Computed values

crystal & space group & system & method & remark & result \\
\hline
NaGeBiTe3 & P3m1 & neutral Bi vacancy, 24-atom cell & BLYP & doubtful: the moment doesn't fit the electron count, so bands are partly filled on this k-mesh & total magnetic moment per cell 0.592 Bohr magnetons; largest single-site spin moment (m$_{max}$) 0.082 Bohr magnetons \\
cubic perovskite NiRbF$_{3}$ & - & neutral missing F atom, 30-atom simulation cell & r²SCAN & - & total magnetic moment per cell 1 Bohr magnetons; largest single-site spin moment (m$_{max}$) 1.723 Bohr magnetons \\
SnCdP$_{2}$ chalcopyrite & - & Cd-site Co, 1 of 8 replaced & r²SCAN & - & total magnetic moment per cell 3 Bohr magnetons; largest single-site spin moment (m$_{max}$) 2.219 Bohr magnetons \\
Mg$_{5}$CaAs$_{4}$ & P$\bar{3}$m1 & Mg-site Al (site 1 of 3), 1 of 35 replaced & PBEsol & doubtful: the k-mesh, or the interpolation on it, may be too coarse & total magnetic moment per cell 0.500 Bohr magnetons; largest single-site spin moment (m$_{max}$) 0.129 Bohr magnetons \\
Mg$_{4}$KSb$_{3}$ & P4/mmm & Mg-site Ag, 1 of 16 replaced & PBEsol & doubtful & total magnetic moment per cell 0.249 Bohr magnetons; largest single-site spin moment (m$_{max}$) 0.046 Bohr magnetons \\
ZrVO4 & C2/m & neutral Zr vacancy, 36-atom cell & r2SCAN+rVV10 & - & total magnetic moment per cell 2 Bohr magnetons; largest single-site spin moment (m$_{max}$) 0.753 Bohr magnetons \\
Al$_{2}$MgSe$_{4}$ & P$\bar{4}$2m & Se-site As, 1 of 16 replaced & v2-sregTM & - & total magnetic moment per cell 0.993 Bohr magnetons; largest single-site spin moment (m$_{max}$) 0.350 Bohr magnetons \\
AlSBr & C2/m & Al-site Mg, 1 of 12 replaced & r2SCAN+D3(BJ) & - & total magnetic moment per cell 1 Bohr magnetons; largest single-site spin moment (m$_{max}$) 0.480 Bohr magnetons \\
Ta2WVS8 & P3m1 & neutral Ta vacancy (site 2 of 2), 36-atom cell & HSE06+D3(BJ) & doubtful & total magnetic moment per cell 3.953 Bohr magnetons \\
SrTiO3 & Imma & N substituting for O (5-fold site), 16.7% N & r2SCAN+rVV10 & - & total magnetic moment per cell 1 Bohr magnetons; largest single-site spin moment (m$_{max}$) 0.561 Bohr magnetons \\
cubic TaKO$_{3}$ & - & Ta-site Pt, 1 of 7 replaced & PBEsol & - & total magnetic moment per cell 0.999 Bohr magnetons; largest single-site spin moment (m$_{max}$) 0.329 Bohr magnetons \\
VTiZr$_{2}$S$_{8}$ & P$\bar{3}$m1 & neutral missing S atom (site 1 of 4), 36-atom simulation cell & rVV10 & - & total magnetic moment per cell 5 Bohr magnetons; largest single-site spin moment (m$_{max}$) 1.157 Bohr magnetons \\
YSc3In2N6 & P-3m1 & neutral N vacancy (next to 3 In and 3 Y), 36-atom cell & r2SCAN+rVV10 & doubtful: the moment doesn't fit the electron count, so bands are partly filled on this k-mesh & total magnetic moment per cell 0.625 Bohr magnetons; largest single-site spin moment (m$_{max}$) 0.048 Bohr magnetons \\
Ba2V3O9 & P21 & La substituting for Ba (10-fold site), 1 in 4 & HISS & - & total magnetic moment per cell 3 Bohr magnetons; largest single-site spin moment (m$_{max}$) 1.552 Bohr magnetons \\
CoSrO$_{6}$At & P312 & neutral H interstitial, 27-atom simulation cell & TASK & doubtful: the run may have ended in a false, metastable or unconverged electronic or spin state & total magnetic moment per cell 13 Bohr magnetons \\
In2Al2AsSb3 & P-4m2 & neutral Sb-on-In antisite, 32-atom cell & HSE06 & doubtful & total magnetic moment per cell 0.250 Bohr magnetons; largest single-site spin moment (m$_{max}$) 0.038 Bohr magnetons \\